First-principles data

r²SCAN predicts that MgHf3In4 in Pmna has a DOS at the Fermi level of 0.49 per eV per atom.

r²SCAN+rVV10 gives Cu2TaSe4 in P-42m, #111 a DOS at the Fermi level of 0.60 per eV per atom.

r²SCAN+rVV10 gives SrLa4Te5 in I4/mmm, #139 a DOS at the Fermi level of 0.61 per eV per atom.

r²SCAN predicts that Sc5PdAu4 in P4/mmm, #123 has a DOS at the Fermi level of 0.59 per eV per atom.